Computed values

H on one top-plane Si site of the Si-terminated C49-TiSi2(021) surface, axes a < c < b, H sits at the side of the vacancy, whose formation is included by rev-vdW-DF2 (remark: the real surface would probably be partly covered by its own adatoms) → z(H) − z(top atoms of clean surface) -0.06 Å, H off-centering distance 1.71 Å, r(H–nearest Ti) 1.93 Å, net Bader charge of H -0.50 e, largest host-lattice atomic displacement u_max 0.21 Å